Formula & Space group & Case & Functional & Remark & Result \\
\hline
Sr-doped tetragonal (P42/nmc) HfO$_2$ with Sr on 3.12% of cation sites and compensating vacancies on 1.56% of O sites & - & polar-phase (111) in-plane lattice, ε$_∥$ = +1%, this phase in its lowest-energy epitaxial orientation, single quasirandom Hf$_{31}$SrO$_{63}$ supercell & r2SCAN+rVV10 & this method missed its lab check; the tetragonal cell is distorted, and is tetragonal only on average & mean static dielectric constant at fixed strain 26.9; static relative permittivity perpendicular to the film plane, strain held fixed, 4-fold axis inclined about 55° to the normal 23.5; minimum principal value of the static relative permittivity tensor at fixed strain 20.6; intermediate principal low-frequency dielectric constant at constant strain, ionic plus electronic 25.4; ε$_{max}$^S (static, largest principal value) 34.7 \\
a-InGaZnO$_4$ obtained at a quenching rate of 3 K ps⁻¹ & - & O atom (neighbours Zn at 1.98 Å (which has 4 O), In at 2.03 Å (4 O), In at 2.13 Å (6 O); 2.42 Å from the defect) at an O vacancy (charge +2; the missing O was bonded to 1 In, 1 Ga and 2 Zn; nearest metals Zn at 2.1 Å, Zn at 2.3 Å, In at 2.5 Å, Zn at 3.0 Å and Ga at 3.1 Å) & LAK on r2SCAN geometries & such values missed their lab check; a learned potential made the glass; includes a lasting rearrangement of the glass; the sign means little, as η is near 1 & nuclear quadrupole coupling constant C_Q of ¹⁷O -3.34 MHz; η$_Q$ 0.89 \\
Ni diffusion in the Σ9 symmetric tilt grain boundary of fcc Cu with (221) boundary plane and [1-10] tilt axis & - & - & RPBE & the same calculation in r2SCAN missed its lab check & excess energy of Ni on a substitutional site over the most favorable Ni configuration there 0.00 eV; relative energy of the substitutional Ni–vacancy pair on Cu sites, referenced to the most stable Ni state there 0.57 eV; relative stability of the Ni interstitial/interstitialcy (energy above the lowest-energy Ni state there) 0.85 eV \\
amorphous SiO$_2$ with 4.1 OH/nm² & - & reaction Hacac → acac* + H* (by O-H scission, opening one of the surface's Si-O bonds; Hacac = acetylacetone (enol)), 10 Pa gas pressure, 1.45 nm² cell & transition-state theory on ωB97M-V//r2SCAN+rVV10 & r2SCAN+rVV10 missed its lab check on sticking probabilities; one patch of a glass that a learned potential made; the slab has a lower form; with estimated vibrations & E$_a$(from adsorbed state, 250 °C) in the Arrhenius rate law 1.33 eV; log10(k/s⁻¹) from the adsorbed state at 250 °C -0.8; lg(k$_{rev}$/s⁻¹), T = 250 °C 0.5; log10 of the forward rate per site in s⁻¹ at 250 °C, ignoring the reverse reaction -4.4 \\
H_i near the SiO$_2$/Si-strained Si$_{0.75}$Ge$_{0.25}$(001) interface & - & 5.4 Å into the amorphous SiO2 from interface 1, bonded to 1 O at charge +1, bonded to 1 Si at charge -1, Fermi level at the VBM of Si0.75Ge0.25, against H2 molecules & r²SCAN & one site in one model; its depth differs with its charge; not checked against measurements & defect formation energy in charge state -1 2.16 eV \\
β-Si3N4(0001) with 6.0 NH2 and 6.0 NH per nm² & - & C atom (in C3H9AlNO; bonded to H, O and 2 C) of the adsorbed product of the step N-AlMe(OiPr)* + NH3 → N-Al(NH2)(OiPr)* + CH4 (earlier: AlMe2(OiPr) monomer binds at N-H and loses Me as CH4), coverage 0.67 per nm² & r2SCAN on r2SCAN+rVV10 geometries & the product may have lower forms & Bader atomic charge q(C) in the electronic ground state 0.55 e; final-state Bader charge of C, including the core-hole charge -0.54 e; number of electrons gained by the adsorbate on core-hole formation from Bader analysis, which overestimates the charge transfer 0.12 \\
H-transfer step from adsorbed CH$_3$NCH$_2$ to the Ir(111) surface, CH$_3$NCH$_2$* → CH$_2$NCH$_2$* + H* & - & - & harmonic transition-state theory on optB88-vdW//rev-vdW-DF2 & the same calculation in rev-vdW-DF2 missed its lab check on barriers & log₁₀ of the forward rate constant k$_f$ (s⁻¹) at 200 °C 5.2; log₁₀ of the forward rate constant k$_f$ (s⁻¹) at 300 °C 6.6; log₁₀ of the forward rate constant k$_f$ (s⁻¹) at 400 °C 7.6; log10 k$_b$ (s⁻¹ per site, unit coverages) at 300 °C 7.0; log10 of the reactive sticking coefficient at 300 °C 0.0 \\
interstitial H in non-crystalline In-Zn oxide of metal ratio In:Zn = 1:3 & - & q = -1, hydroxyl with O–Zn = 1.99 Å and O–In = 2.17 Å, next O at 1.61 Å from H & r²SCAN & a learned potential made the glass; this method's wavenumbers just missed their lab check & harmonic O–H bond-stretching wavenumber 3022 cm-1; d(O–H) 0.998 angstrom; Bader charge on H 0.62 e \\
monoclinic P21/c HfO$_2$ with 3.12% cation-site Mg doping and 1.56% of O sites vacant for charge compensation & - & polar-phase (001) in-plane lattice, ε$_∥$ = 0%, this phase in its lowest-energy epitaxial orientation, single quasirandom Hf$_{31}$MgO$_{63}$ supercell & LDA & not checked against measurements & mean static dielectric constant at fixed strain 17.1; static ε$_{zz}$ at fixed strain, z along the film normal, the long axis along z and the twofold axis normal to z 14.4; ε$_∞$ (mean) 4.93; minimum principal value of the static relative permittivity tensor at fixed strain 14.1; intermediate principal low-frequency dielectric constant at constant strain, ionic plus electronic 18.2; ε$_{max}$^S (static, largest principal value) 19.0 \\
MoF$_6$* dissociation to MoF$_5$* + F* on F/Mo(110) with an initial coverage of 7.1 F atoms/nm² & - & slab cell with a surface area of 1.12 nm² & optB88-vdW//rev-vdW-DF2 & the same calculation in rev-vdW-DF2 missed its lab check on clean surfaces' barriers; the layer rearranges into a higher form than its reference, and a lower one may exist; no saddle, as the path falls straight to the products; further bonds break past the saddle & E$_{max}$ of the proposed path vs. gas-phase reactant -2.00 eV \\
reaction TaNI* + H* → TaN* + HI* on N-terminated ε-TaN(10-11) & - & - & optB88-vdW//rev-vdW-DF2 & the same calculation in rev-vdW-DF2 missed its lab check; only an estimate, as no saddle converged & E$_{act}$ vs. separately adsorbed reactants 2.72 eV \\
gas-phase reaction Ti(SiH3)(OMe)3 → Ti(OMe)3 + SiH3 & - & - & a collision-limit estimate on ωB97M-V//PBE0-D3(BJ) & not checked against measurements & upper limit of log10 k∞ (k∞ in s⁻¹) at 200 °C -1.3; upper limit of log10 k∞ (k∞ in s⁻¹) at 300 °C 2.4; upper limit of log10 k∞ (k∞ in s⁻¹) at 400 °C 5.0 \\
Br on S's site in free-standing monolayer 1T-PtS2 & - & - & dielectric-dependent range-separated hybrid r2SCAN & - & most positive stable charge state 1 e; q$_{min}$ (stable charge states) -1 e \\
a-In–Ga–Zn–O with cation ratio In:Ga:Zn = 1:1:4 & - & O atom (bonded to 4 Zn; 3.17 Å from the defect) at an O vacancy holding two H (charge +2; as one H on metal and a hydroxyl; the missing O was bonded to 2 Ga and 1 Zn; nearest metals Ga at 1.8 Å, Zn at 1.9 Å, Ga at 2.0 Å, Ga at 3.2 Å and Ga at 3.4 Å) & r²SCAN & not checked against measurements; a learned potential made the glass; without the cell's charged background, about 0.2 eV higher per unit of positive charge; with the core hole its sign may differ & initial-state oxygen 1s core-electron binding energy minus its mean value in the film without defects 0.21 eV; O 1s binding energy shift in the initial-state approximation, relative to the same atom without the defect 0.20 eV \\
isolated Mg atom on defective free-standing ML 1T-HfS$_2$ (one V_S, upper S sublayer) & - & binding site reached from above the sheet & r2SCAN+rVV10 & - & Bader charge on the Mg atom 0.99 e; shortest Mg-S distance 2.53 angstrom; shortest Mg-Hf distance 3.06 angstrom \\
Zr-alloyed SrTiO$_3$ perovskite with 1 Zr on the Ti sublattice per 4 formula units & - & monodomain P1 phase in a (110) film, misfit strain u$_m$ = 0%, pseudocubic axes a ≤ b, constant-strain conditions, T = 0 K & r2SCAN+rVV10 with PBEsol's Born charges and ε∞ & this method missed its lab check; for one orientation of the dopants; seems to include a switch that may be irreversible; the cell is polar, so this may be a frozen ferroelectric's response; omits the quantum motion that keeps real SrTiO3 non-polar & effective dielectric constant perpendicular to the film plane over a ±1 MV/cm field range 225; field-induced polarization perpendicular to the film at 1 MV/cm, for the stiffer field polarity 5.90 μC cm⁻²; out-of-plane energy storage density at 1 MV/cm (stiffer polarity) 2.78 J/cm³ \\
Rb$_3$Au$_7$ & Cmmm, orthorhombic & r2SCAN-optimized geometry with lattice parameters a < c < b & r2SCAN + Boltzmann transport with a constant mean free path & this method missed its lab check; a component's sign depends on the scattering that is assumed; the bands' parts of the mean Hall coefficient nearly cancel, so unequal scattering could change even its sign; so anisotropic that a polycrystal's value can lie far from the mean & ordinary Hall coefficient for B ∥ a and ω$_{cτ}$ ≪ 1 at 295 K (R$_H$ < 0 for electrons) 3.11 ×10⁻¹⁰ m³/C; ordinary Hall coefficient R$_0$ at 295 K in a weak field parallel to b (negative for electron-like carriers) -3.03 ×10⁻¹⁰ m³/C; low-field ordinary Hall coefficient R$_H$ at 295 K for B ∥ c 3.10 ×10⁻¹⁰ m³/C; ordinary ⟨R$_H$⟩ (295 K, B → 0, orientation average) 1.06 ×10⁻¹⁰ m³/C \\
wurtzite AlN with Y on 16.7% of the cation sites & - & (0001) film at +1% biaxial strain, one quasi-random Al40Y8N48 cell, single domain & PBEsol & the same calculation in r2SCAN+rVV10 missed its lab check & d33,f (clamped film, out-of-plane) 8.54 pm/V \\
amorphous In-Ga oxide (In:Ga = 1:2) & - & In atom (neighbours O at 2.06, 2.07, 2.09, 2.33 and 2.40 Å; nearest metal Ga at 3.06 Å; 2.02 Å from the defect) at an O vacancy (charge +1; the missing O was bonded to 1 In and 2 Ga; nearest metals Ga at 1.8 Å, Ga at 1.9 Å, In at 2.0 Å, Ga at 3.0 Å and Ga at 3.3 Å) & LAK on r2SCAN geometries & not checked against measurements; a learned potential made the glass; the isotropic part lacks core polarization; this form is never the stable one in HSE06 & A$_{iso}$(¹¹⁵In) 712 MHz; smallest-magnitude eigenvalue of the In-115 hyperfine matrix 685 MHz; principal ¹¹⁵In hyperfine coupling constant of intermediate magnitude 689 MHz; ¹¹⁵In HFCC (largest-magnitude principal component) 761 MHz \\
C & Fd-3m & slip by 1/6[11-2] on (111), in the glide set, under 3% tensile strain along the plane's normal, counting the work against that constant stress & HSE06 on r2SCAN geometries & not checked against measurements & unstable stacking fault energy γ$_{usf}$ with relaxation only normal to the slip plane 5992 mJ/m²; generalised stacking fault energy at complete slip, with relaxation restricted to the normal direction 140 mJ/m² \\
interstitial hydrogen close to the interface of Al$_2$O$_3$ with the (0001) face of 4H-SiC & - & 5.2 Å into the 4H-SiC from interface 1, the Si face, (0001), of 4H-SiC against Al2O3, bonded to 1 C + 1 Si at charge +1, bonded to 4 Si at charge -1 & HSE06 & one site in one model; a metastable level; this method missed its lab check; includes rebonding & vertical transition level for charge 0 to +1 above the VBM of 4H-SiC -0.20 eV; lattice relaxation energy following the vertical 0 → +1 transition 2.68 eV; ΔQ (+1/0) 2.4 amu^½ Å \\
non-crystalline In-Zn oxide of metal composition In:Zn = 5:1 & - & Zn atom (bonded to 4 O; 2.02 Å from the defect) at an O vacancy (charge +2; the missing O was bonded to 2 In and 1 Zn; nearest metals In at 1.9 Å, Zn at 2.0 Å, In at 2.2 Å, In at 3.0 Å and In at 3.2 Å) & HSE06 on r2SCAN geometries & such values missed their lab check; a learned potential made the glass; the structure isn't a minimum in HSE06 & ⁶⁷Zn NQCC (C_Q) -26.2 MHz \\
InCp adsorbed on hydroxylated wurtzite ZnO(0001), with 5.6 bridging OH per nm² & - & coverage 0.92 per nm², intact & ωB97M-V//r2SCAN+rVV10 & not checked against measurements; partly dissociated, with a bond stretched by over 18%; the slab has an unscreened polarization field; a bond of the surface opens & adsorption energy (negative if bound) -1.21 eV \\
cyclo[CCCCHCHCH]_ad → CCHCHCHCC_ad on the (211) surface of Rh & - & - & harmonic transition-state theory on rev-vdW-DF2 & this method missed its lab check on barriers; the barrier may be too low, as DFT didn't follow the whole path & log₁₀ of the forward rate constant k$_f$ (s⁻¹) at 200 °C 7.7; log₁₀ of the forward rate constant k$_f$ (s⁻¹) at 300 °C 8.6; log₁₀ of the forward rate constant k$_f$ (s⁻¹) at 400 °C 9.2; log10 k$_r$ (s⁻¹) for the reverse reaction at 300 °C 3.2 \\